Simulation summary

| Formula | Symmetry | Case | Theory | Result |
|---|---|---|---|---|
| Pb$_2$CdSnTe$_4$ | P4mm, #99 | (110) plane strained biaxially by -2.4%, remaining dimensions unchanged | DFT-r2SCAN | lowest optical-branch frequency at the BZ center (negative for an imaginary mode) -42.67 cm⁻¹ |
| ordered Hf$_{0.5}$Ti$_{0.5}$Se$_3$ | Pm, #6 | - | HSE06+D3(BJ) | cell volume per atom 21.2 A^3/atom |
| ordered Mg$_{0.75}$Zn$_{0.25}$S | P$\bar{4}$3m, #215 | - | DFT (LDA) | relative permittivity ε$_r$ (electronic contribution, averaged over directions) 4.637; polarization-averaged long-wavelength refractive index 2.153; birefringence (n$_e$ − n$_o$) 0.000 |
| Ga$_3$NAs$_2$ | I$\bar{4}$m2, #119 | (001) biaxial strain, ε = +1.5% | DFT-r2SCAN | a-axis length 3.810 Å; lattice parameter c 15.45 Å; volumetric mass density 5.522 g cm⁻³; mean nearest-neighbour distance 2.261 Å; shortest center-to-vertex distance in the Ga coordination polyhedron 2.122 Å; lattice strain perpendicular to the (001) planes -1.430 % |